When a free-standing (001) film of 6 cation layers cut from tetragonal (P42/nmc) ZrO2 (indexed on a 3.6 × 3.6 × 5.2 Å cell, with 2 × (O added as a peroxide) on each face per 26 Å² cell) is calculated with one-shot HSE06 on r²SCAN+rVV10 orbitals and geometries (remark: not checked against measurements), the surface energy (mean of both faces, relative to the crystal and free O2 at 0 K) is 1.99 J/m2, the energy relative to the bulk monoclinic (P21/c) phase and free O2 at 0 K is 632.7 meV per cation, the energy of the crystal that it was cut from relative to the bulk monoclinic (P21/c) phase is 96.6 meV per cation, the energy change from the bare film (per O added as a peroxide, taking up O2, negative if favorable) is 0.585 eV and the change in ionisation energy from the bare film (from the bulk band edge, mean of both faces) is 0.22 eV.
When a substrate-free Hf0.5Zr0.5O2 film 8 cation layers thick, cut parallel to the (010) plane of the non-polar Pbcn crystal (indexing cell: 4.9 × 5.7 × 5.2 Å, cation order: alternating Hf/Zr planes, adsorbates: none) is calculated with r²SCAN on r²SCAN+rVV10 geometries (remark: not checked against measurements), the surface energy (mean of both faces) is 1.42 J/m2, the energy relative to the bulk monoclinic (P21/c) phase is 393.8 meV per cation, the energy of the crystal that it was cut from relative to the bulk monoclinic (P21/c) phase is 107.4 meV per cation and the magnitude of the difference between its faces' vacuum levels is 0.48 eV.
When a freestanding HfO2 membrane with (100) faces and 8 cation layers, derived from the antipolar orthorhombic Pbca polymorph (clean slab, indexed to a 10.0 × 5.2 × 5.0 Å bulk cell) is calculated with one-shot HSE06 on r²SCAN+rVV10 orbitals and geometries (remark: not checked against measurements), the surface energy (mean of both faces) is 1.96 J/m2, the energy relative to the bulk monoclinic (P21/c) phase is 458.2 meV per cation and the energy of the crystal that it was cut from relative to the bulk monoclinic (P21/c) phase is 56.9 meV per cation.